Simulation summary

The O-Be pair (O_N–Be_Ga) in alpha-gallium(III) nitride (charge 0, C3v symmetry) was studied in HSE06 at r²SCAN's lattice, where its mean distance from Be to 3 N neighbours (for the defect's Be) equals 1.734 Å and its mean distance from O to 3 Ga neighbours (for the defect's O) equals 1.948 Å.